Calculated properties

r²SCAN+SOC run on Rb2K2V2O7 [C2/m] finished: valence-band spin-splitting energy = 0.00 meV, valence-band spin-splitting strength αv = 0.00 eV Å, spin splitting of the conduction band = 0.00 meV, conduction-band spin-splitting coefficient α = 0.00 eV Å
r²SCAN+U+rVV10 run on VOI2 [Immm] finished: partial DOS of V 3d states at EF per eV and V atom = 0.093, partial DOS of O 2p states at EF per eV and O atom = 0.019, partial DOS of I 5p states at EF per eV and I atom = 0.12
r2SCAN run on Ba7Au5 [C2/m] finished: mean Ba Bader volume = 35.2 Å3, mean Au Bader volume = 48.5 Å3
r2SCAN run on NaHf2N3 [Cmcm] finished: ΔHf = -1.56 eV atom⁻¹
r2SCAN run on Y3SeS2 [Immm] finished: resistivity × MFP, worst axis = 18.9 ×10⁻¹⁶ Ω m²
r2SCAN run on Y4ZnSe3 [I4/mmm] finished: resistivity × MFP, worst axis = 42.7 ×10⁻¹⁶ Ω m²
r2SCAN run on SrNb(BO3)2 [P-1] finished: mean Sr Bader volume = 17.0 Å3, mean Nb Bader volume = 10.4 Å3, mean B Bader volume = 1.6 Å3, mean O Bader volume = 14.8 Å3
r2SCAN run on Ta5CrRu4 [P4/mmm] finished: fractional change in magnetic moment per fractional change in volume = -2.94, bulk modulus of elasticity = 256 GPa
r²SCAN+U+rVV10 run on Rb2CaVCl6 [Fm-3m] finished: net magnetization = 0.00 μ_B/atom
r2SCAN run on Sr2AgGe2Si [Fmmm] finished: number of electrons in occupied 3p states per Si atom = 3.4, silicon 3p band centre (filled states only, Fermi level at zero) = -2.85 eV
HSE06 run on PtCr2O8 [C2/m] finished: calculated bandgap energy = 2.11 eV
r2SCAN run on Ca3ZrTa3N8 [R-3m] finished: imaginary part of the interband dielectric function at 0.5 eV = 11, imaginary part of the interband dielectric function at 0.75 eV = 2.0, imaginary part of the interband dielectric function at 1 eV = 0.75, imaginary part of the interband dielectric function at 1.25 eV = 1.9, imaginary part of the interband dielectric function at 1.5 eV = 0.38, imaginary part of the interband dielectric function at 2 eV = 0.26
r2SCAN run on Ca3Au2Zn3 [Cmcm] finished: imaginary part of the interband dielectric function at 0.5 eV = 107, imaginary part of the interband dielectric function at 0.75 eV = 63, imaginary part of the interband dielectric function at 1 eV = 41, imaginary part of the interband dielectric function at 1.25 eV = 29, imaginary part of the interband dielectric function at 1.5 eV = 16, imaginary part of the interband dielectric function at 2 eV = 12
r2SCAN run on IrPdAs [P4/nmm] finished: elastic shear modulus = 30.3 GPa, Young modulus = 85.9 GPa, Poisson's coefficient ν = 0.42, ρ = 13 g/cm³, bulk modulus of elasticity = 177 GPa, universal anisotropy index A^U = 13
r2SCAN run on MgRhAuZn [Pmmm] finished: elastic stiffness constant C44 = 84.6 GPa, elastic stiffness constant C55 = 73.1 GPa, elastic stiffness constant C66 = 89.2 GPa
r2SCAN run on ZrCu2Zn3 [P6/mmm] finished: number of electrons in occupied 4d states per Zr atom = 3.5, zirconium 4d band centre (filled states only, Fermi level at zero) = -2.00 eV, number of electrons in occupied 3d states per Cu atom = 9.7, copper 3d band centre (filled states only, Fermi level at zero) = -3.59 eV, number of electrons in occupied 3d states per Zn atom = 10, zinc 3d band centre (filled states only, Fermi level at zero) = -7.64 eV
r²SCAN+rVV10 run on CaSnBi [Cmcm] finished: shortest Sn–Sn bond length = 3.19 Å, nearest-neighbour Ca–Bi distance = 3.22 Å
r2SCAN run on Co2Ni [Pnma] finished: mean Co Bader volume = 10.6 Å3, mean Ni Bader volume = 10.9 Å3
r2SCAN run on Cs3RbZn2Ge2 [Pm] finished: Zn NQCC (absolute value) = 41.4 MHz, highest Zn NQR frequency = 12.2 MHz
r2SCAN run on La2CuAsS5 [Cmc21] finished: EFG Vzz (Cu) = 4.30 ×10²¹ V/m², EFG asymmetry parameter η at the Cu site = 0.36, Cu NQCC (absolute value) = 22.9 MHz, highest Cu NQR frequency = 11.7 MHz, EFG Vzz (As) = -4.27 ×10²¹ V/m², EFG asymmetry parameter η at the As site = 0.63
r2SCAN run on Ba2Au3Ga4Sn [P-4m2] finished: number of electrons in occupied 4p states per Ga atom = 2.4, gallium 4p band centre (filled states only, Fermi level at zero) = -2.88 eV, number of electrons in occupied 5s states per Sn atom = 1.4, tin 5s band centre (filled states only, Fermi level at zero) = -7.43 eV, number of electrons in occupied 5p states per Sn atom = 2.8, tin 5p band centre (filled states only, Fermi level at zero) = -3.39 eV
r2SCAN run on Ba2Pd6AuSb [C2/m] finished: unscreened Drude plasma energy = 2.57 eV, minimum Drude plasma frequency over polarization directions = 2.07 eV, solar absorptivity of the opaque material = 47 %, visible light transmission (VLT) through a 10 nm film = 25 %, width of the hyperbolic frequency range = 0.00 eV, average interband dielectric loss factor ε″ over the 800–2500 nm band = 25
r2SCAN run on HfRhAl5 [P4/mmm] finished: imaginary part of the interband dielectric function at 3 eV = 15, imaginary part of the interband dielectric function at 5 eV = 11
r2SCAN run on RbBa2PaO5 [Immm] finished: density of states effective mass for electrons = 2.3 m_0, NC (300 K) = 9e+19 cm⁻³, energy separation between the two lowest conduction bands = 0.46 eV, mh* = 1.9 m_0, effective hole mass for density of states calculations = 1.8 m_0, effective density of states in the valence band at 300 K = 6.3e+19 cm⁻³
r²SCAN+rVV10 run on Cs3SrGe2Cl9 [P-3m1] finished: electron effective mass m* = 0.70 m_0
r2SCAN run on HoAl3(BO3)4 (holmium aluminium borate) [R32] finished: B/G ratio = 2.24, longitudinal wave velocity = 8.61 km s⁻¹, transverse sound velocity = 4.55 km s⁻¹, average sound velocity = 5.09 km s⁻¹, Debye temp. = 730 K, κph,min = 2.3 W m-1 K-1
r2SCAN run on La2Cu3Si [Fmmm] finished: width of the hyperbolic frequency range = 0.00 eV, average interband dielectric loss factor ε″ over the 800–2500 nm band = 41
r2SCAN run on Cr6AlGe [Pm-3] finished: partial DOS of Cr 3d states at EF per eV and Cr atom = 0.47, partial DOS of Al 3p states at EF per eV and Al atom = 0.12, partial DOS of Ge 4s states at EF per eV and Ge atom = 0.017, partial DOS of Ge 4p states at EF per eV and Ge atom = 0.090
r2SCAN run on Ni2Pd3Au [P4/mmm] finished: number of electrons in occupied 3d states per Ni atom = 8.7, nickel 3d band centre (filled states only, Fermi level at zero) = -2.00 eV, number of electrons in occupied 4d states per Pd atom = 9.4, palladium 4d band centre (filled states only, Fermi level at zero) = -2.93 eV, number of electrons in occupied 5d states per Au atom = 9.7, gold 5d band centre (filled states only, Fermi level at zero) = -4.29 eV
r2SCAN run on GeTa(PO4)3 [R3c] finished: EFG Vzz (Ge) = -0.142 ×10²¹ V/m², EFG asymmetry parameter η at the Ge site = 0.00, Ge NQCC (absolute value) = 0.673 MHz, highest Ge NQR frequency = 0.112 MHz, EFG Vzz (Ta) = 10.7 ×10²¹ V/m², EFG asymmetry parameter η at the Ta site = 0.00
r²SCAN+rVV10 run on CdH2SBr2 [Cmc21] finished: electron effective mass m* = 0.38 m_0
r2SCAN run on Hf6GaSn2 [P-62m] finished: mean atomic volume = 21.3 A^3/atom